{"compound": "H-decorated O vacancy near the interface of amorphous ZrO2 on amorphous Al2O3", "system": "depth in a-Al2O3 = 1.9 Å, relative to interface 1", "method": "r2SCAN", "remark": "one site in one model; shallow levels aren't counted; the passivant doesn't stay bonded at the defect; includes a wider rearrangement of the stack", "stable charge with the Fermi level at the VBM of amorphous ZrO2 [e]": 3, "stable charge with the Fermi level at the CBM of amorphous ZrO2 [e]": 1}